{"formula": "ScWC2", "sg": "P63/mmc, hexagonal", "xc": "DFT (r2SCAN)", "shear modulus [GPa]": 60, "Young's modulus [GPa]": 167}
{"formula": "Ta2BS2", "sg": "R-3m, rhombohedral", "xc": "r2SCAN+rVV10", "shear modulus [GPa]": 51, "Young's modulus [GPa]": 124}
{"formula": "Rh3In3Sn", "sg": "P21/m", "xc": "DFT (r2SCAN)", "shear modulus [GPa]": 59, "Young's modulus [GPa]": 155}
{"formula": "CaCo3Ti4O12", "sg": "Im-3, cubic", "xc": "r2SCAN+U", "shear modulus [GPa]": 116, "Young's modulus [GPa]": 297}